DFT results

HSE06 predicts that V6Cr5In (Immm) (on the lattice of V6Cr5Al) (remark: doubtful: the average over energy may be far from the value at the Fermi level itself, and can even change the other way) has a mean density of states in a window of roughly ±0.4 eV centred on EF of 0.585 states/eV per atom.
HSE06 gives Hf3MnPd12 (P4/mmm, #123) ([001]–[110] shear strain: +3%) (remark: doubtful: the result may have an error that comes from the set-up or the analysis) a maximum local spin moment of 4.562 μ_B.
r²SCAN+D3(BJ) gives Sn4S6TeSe (Pm) (on the lattice of W4S6TeSe) a mean density of states in a window of roughly ±0.4 eV centred on EF of 0.326 states/eV per atom.
PBEsol predicts that LiK2F6 (P-62m) has a mean density of states in a window of roughly ±0.2 eV centred on EF of 1.784 states/eV per atom.